DFT results

Task: estimate the r2SCAN+rVV10 result for the reaction CH3* + H* → CH2* + H2(g) (elimination from an adsorbed fragment; the group's H leaves with the other site's H) at two bonded surface atoms (Si-CH3 and C-H) on otherwise H-covered 4H-SiC(11-20) (1.07 nm² cell).
Answer: H-H distance at the transition state (a bond that the reaction forms) 0.82 Å, C-H distance at the transition state (a bond that the reaction breaks, shorter of two) 1.89 Å, C-H distance at the transition state (a bond that the reaction breaks, longer of two) 1.91 Å and lower bound on the transition state's imaginary frequency 916 cm-1

Q: What does rev-vdW-DF2 give for the reaction Ni(iPr-dad)2* → Ni(iPr-dad)* + iPr-dad* on Ni/Si-terminated NiSi(111) precovered with 2.6 H per nm² (1.54 nm² cell, iPr-dad: 1,4-diisopropyl-1,4-diazabutadiene) (remark: the layer rearranges into a higher form than its reference, and a lower one may exist; DFT didn't follow the whole path; the saddle is mainly another motion than the bond's breaking)?
A: The Ni-N distance in the transition state (breaking bond) is 2.22 Å, the magnitude of the transition state's imaginary frequency (rigid slab) is 59 cm-1, the net Bader charge on the adsorbate in the transition state is -1.01 e and the zero-point correction to the forward barrier is -0.05 eV.